First-principles data

monoclinic zirconium dioxide in P2_1/c, N–N defect pair (N_O–N_O), charge +1, spin 1/2, on the O site with 3 Zr at a mean 2.09 Å and the O site with 3 Zr at a mean 2.09 Å, about C1 symmetry, nucleus: Zr with 6 O at 2.09 to 2.27 Å and 1 N at 2.22 Å, 3.03 Å from the atom with the most spin
functional: r²SCAN on HSE06 geometries
remark: the isotropic part lacks core polarization; in a test radical the isotropic part was over 25% off the all-electron value
⁹¹Zr anisotropic hyperfine coupling constant b (A∥ = a + 2b): -5.94 MHz

HZO in Pc, Al–H defect pair (Al_Hf–H_i), polar orthorhombic phase, Hf and Zr in alternate (001) planes, charge +1, spin 1/2, about C1 symmetry, nucleus: Zr with 7 O at 2.04 to 2.29 Å, 2.28 Å from the atom with the most spin
functional: PBEsol on HSE06 geometries
remark: a lower, rearranged state exists; the isotropic part lacks core polarization
⁹¹Zr anisotropic hyperfine coupling constant b (A∥ = a + 2b): -0.01 MHz